## cyclo[C(O)CCH₂CH₂CHCCH₂CH₂] surface species on platinum (111)
rev-vdW-DF2 results
shortest adsorbate-to-substrate O–Pt bond distance: 2.12 Å
shortest adsorbate-to-substrate C–Pt bond distance: 2.04 Å
r(O–C) within the adsorbate: 1.27 Å
longest carbon-carbon bond length in the adsorbate: 1.56 Å